cadmium selenide (CdSe) [No. 186], (10-10) facet, wurtzite structure, 18.8 Å slab, relaxed in the 1×1 cell, cut between atomic planes 2.50 Å apart, with Cd and Se outermost on both sides | DFT-r2SCAN (remark: may be a surface state) | depth of the highest filled level below the vacuum level 5.95 eV